{"compound": "SnSiO4", "space_group": "Pmn21, orthorhombic", "method": "r²SCAN", "calculated bandgap energy [eV]": 2.5}
{"compound": "Na3Ag2F5", "space_group": "Immm", "system": "(010) surface, 7.3 Å film", "method": "HSE06@PBE", "calculated bandgap energy [eV]": 3.4}